Crystal & Space group & Theory & Remark & E_f [eV per atom] \\
\hline
Sc₆HfTi₃N₈ & Cm & DFT (r2SCAN) & - & -1.85 \\
Mg2STe & I-42d & hybrid DFT (HSE06) & doubtful: it includes the strain energy of another functional's geometry & -1.28 \\
Hf₂Co₃Al & P6₃/mmc & AM05 & doubtful: it includes the strain energy of another functional's geometry & -0.52 \\
Ni3CuAl3 & R3m & r2SCAN-L & doubtful: it includes the strain energy of another functional's geometry & -0.09 \\